First-principles data

Within LAK on r²SCAN geometries, an H atom (of a hydroxyl; nearest O at 0.985 and 1.80 Å; its O has Ga at 1.93 Å (which has 4 O), Zn at 1.98 Å (4 O), In at 2.43 Å (6 O)) at an O vacancy holding two H (charge +2; as one H on metal and a hydroxyl; the missing O was bonded to 2 Ga and 1 Zn; nearest metals Ga at 1.6 Å, Zn at 2.7 Å, Ga at 2.8 Å, Ga at 2.8 Å and Ga at 3.1 Å) in amorphous In-Ga-Zn-O (In:Ga:Zn = 1:2:1) (remark: such values missed their lab check, which had only other elements; a learned potential made the glass) is found to have a ²H C_Q of 0.233 MHz and an EFG asymmetry parameter η of 0.03.
Within LAK on r²SCAN geometries, an H atom (neighbours Zn at 1.64 Å (which has 3 O), Ga at 1.79 Å (2 O); nearest O at 2.63 and 2.65 Å) at an O vacancy holding one H (charge -1; as H on metal; the missing O was bonded to 2 Ga and 1 Zn; nearest metals Ga at 1.4 Å, Ga at 2.0 Å, Zn at 2.0 Å, Ga at 3.3 Å and Ga at 3.5 Å) in a-GaZnO (Ga:Zn = 1:1) (remark: such values missed their lab check, which had only other elements; a learned potential made the glass; metals trap two of the electrons; includes a lasting rearrangement of the glass) is found to have a ²H C_Q of 0.070 MHz and an EFG asymmetry parameter η of 0.33.